Computed values

Crystal	Case	Method	Remark	Result
amorphous multicomponent oxide with In, Ga and Zn cations in a mole ratio of 3:1:1	non-defective	HSE06 on r2SCAN geometries	such values missed their lab check; a learned potential made the glass	¹⁷O C_Q magnitude averaged over sites and over 4 quenched models 3.43 MHz; mean ¹⁷O QCC magnitude (C_Q, lowest of 4 quenched configurations) 3.22 MHz; mean absolute C_Q(¹⁷O), max. of 4 quenched samples 3.65 MHz; scatter (1σ) of the mean size of the quadrupole coupling C_Q of ¹⁷O (over 4 quenched samples) 0.18 MHz; mean size of the quadrupole coupling C_Q of ⁶⁷Zn (mean over 4 quenched samples) 22.3 MHz; mean size of the quadrupole coupling C_Q of ⁶⁷Zn (lowest of 4 quenched samples) 19.9 MHz
amorphous multicomponent oxide with In, Ga and Zn cations in a mole ratio of 1:1:2	90 O atoms, pristine, quenched model 1	HSE06 on r2SCAN geometries	such values missed their lab check; a learned potential made the glass	overall mean magnitude of the ¹⁷O NMR quadrupolar coupling C_Q 3.67 MHz; mean absolute ¹⁷O quadrupolar coupling constant C_Q over the 40 sites coordinated by 3 metal atoms 4.87 MHz; mean absolute ¹⁷O quadrupolar coupling constant C_Q over the 50 sites coordinated by 4 metal atoms 2.70 MHz